Simulation summary

According to HSE06, As₂Cs₂O₆RbSc [P-3m1, No. 164] has a calculated E_g^dir of 4.34 eV.

At the HSE06 level, Ca₄Sb₄Sr [Cmce, No. 64] shows a calculated E_g^dir of 0.84 eV.